When HfTaNbC3 (space group Imm2, No. 44) (-1.5% [100] uniaxial strain, lateral dimensions fixed) is calculated with SevenNet-0 (machine-learned potential), the strain energy per atom is 3.890 meV per atom and the uniaxial stress σ (positive in tension) is -7.197 GPa. We ran r2SCAN on ordered CuIn0.5Ga0.5Se2 (space group I-4, No. 82) ([110] axis strained uniaxially by +1%) and found that its strain energy per atom is 0.538 meV per atom and its uniaxial stress σ (positive in tension) is 0.739 GPa. We ran rigid-ion Morse (force field) on MgZn2O3 (space group P3m1, No. 156) ((0001)-plane biaxial strain: +4.5%, cell clamped out of plane) and found that its strain energy per atom is 43.02 meV per atom and its average in-plane stress (σxx + σyy)/2 (tensile > 0) is 11.65 GPa. We ran PBEsol on Ga2SSe2 (space group Imm2, No. 44) ((001)-plane biaxial strain: +2%) and found that its strain energy per atom is 3.825 meV per atom and its average in-plane stress (σxx + σyy)/2 (tensile > 0) is 1.381 GPa. When B3N2P (space group I-4m2, No. 119) (+4.5% [100] uniaxial strain, lateral dimensions fixed) is calculated with AM05, the strain energy per atom is 26.31 meV per atom and the uniaxial stress σ (positive in tension) is 23.60 GPa. We ran r2SCAN on Ba2SrO3 (space group Immm) (+3% uniaxial strain along [010]) and found that its strain energy per atom is 5.772 meV per atom and its uniaxial stress σ (positive in tension) is 2.950 GPa. We ran PET-MAD-S 1.6 (machine-learned potential) on RuIn3 (space group P4_2/mnm, No. 136) (+3.6% shear, axes [001] and [110]) and found that its strain energy per atom is 6.510 meV per atom and its shear stress is 2.547 GPa. We ran TPSS on Sr2AsBr (space group R-3m, No. 166) ((0001)-plane biaxial strain: +1.2%) and found that its strain energy per atom is 1.865 meV per atom and its average in-plane stress (σxx + σyy)/2 (tensile > 0) is 0.739 GPa. We ran r2SCAN on MgCdSnS3 (space group P3m1, No. 156) ((11-20)-plane biaxial strain: +1%) and found that its strain energy per atom is 1.627 meV per atom and its average in-plane stress (σxx + σyy)/2 (tensile > 0) is 1.228 GPa. We ran PBEsol on Sc2PbTiO6 (space group R3, No. 146) ((0001)-plane biaxial strain: +3.6%, cell clamped out of plane) and found that its strain energy per atom is 37.31 meV per atom and its average in-plane stress (σxx + σyy)/2 (tensile > 0) is 12.54 GPa. When Hf3BN2 (space group Immm, No. 71) ((001)-plane biaxial strain: -2.25%) is calculated with CHGNet 0.3.0 (machine-learned potential), the strain energy per atom is 12.41 meV per atom and the average in-plane stress (σxx + σyy)/2 (tensile > 0) is -7.500 GPa. When ordered AlP0.75As0.25 (space group Amm2, No. 38) ((010)-plane biaxial strain: -4.5%) is calculated with PET-OMat-S (machine-learned potential), the strain energy per atom is 45.03 meV per atom and the average in-plane stress (σxx + σyy)/2 (tensile > 0) is -7.528 GPa. We ran optPBE-vdW on ordered InP0.4As0.4Sb0.2 (space group Cm, No. 8) ([100] axis strained uniaxially by +0.8%) and found that its strain energy per atom is 0.452 meV per atom and its uniaxial stress σ (positive in tension) is 0.604 GPa. When CaSiTeO6 (space group P-6c2, No. 188) ([0001] axis strained uniaxially by +3%) is calculated with SevenNet-0 (machine-learned potential), the strain energy per atom is 4.299 meV per atom and the uniaxial stress σ (positive in tension) is 3.674 GPa. When wurtzite boron nitride ([11-20] axis strained uniaxially by -2.4%) is calculated with PET-MAD-S 1.6 (machine-learned potential), the strain energy per atom is 9.989 meV per atom and the uniaxial stress σ (positive in tension) is -23.30 GPa. When hexagonal Al4SiC4 ([11-20] axis strained uniaxially by +0.75%) is calculated with PBEsol, the strain energy per atom is 0.614 meV per atom and the uniaxial stress σ (positive in tension) is 2.327 GPa.